When Nb2WMoC4 (P3m1, No. 156) is calculated with DFT (r2SCAN), the density of states within about 0.2 eV of the Fermi level is 0.425 states/eV per atom.

We ran DFT (LDA) on Ni5Ge (Cmmm) and found that its density of states within about 0.2 eV of the Fermi level is 1.250 states/eV per atom, its spin polarisation near the Fermi level is -28.60 % and its largest spin moment on one atom is 0.173 μB.

When Fe4Pd3Ni(010) surface (C2/m, No. 12) (5.4 Å film) is calculated with hybrid DFT (HSE06), the density of states within about 0.2 eV of the Fermi level is 0.311 states/eV per atom, the spin polarisation near the Fermi level is -23.26 % and the largest spin moment on one atom is 3.451 μB.

We ran DFT-PBEsol on Co7Cu(100) surface (Imm2, No. 44) (3.7 Å film) and found that its density of states within about 0.2 eV of the Fermi level is 1.144 states/eV per atom and its largest spin moment on one atom is 1.949 μB.

When Co3Ni(001) surface (Pmmn, No. 59) (12.8 Å film) is calculated with DFT-PBEsol, the density of states within about 0.2 eV of the Fermi level is 0.830 states/eV per atom, the spin polarisation near the Fermi level is -60.32 % and the largest spin moment on one atom is 1.829 μB.

When MgYScAl(110) surface (F-43m, No. 216) (5.0 Å film) is calculated with vdW-DF3-opt2, the density of states within about 0.2 eV of the Fermi level is 1.710 states/eV per atom.

We ran DFT-PBEsol on RuAl6Si2(10-10) surface (P-62m, No. 189) (5.8 Å film) and found that its density of states within about 0.2 eV of the Fermi level is 0.321 states/eV per atom.

We ran v2-sregTM on W3Si4 (I4/mmm, No. 139) and found that its density of states within about 0.2 eV of the Fermi level is 0.172 states/eV per atom.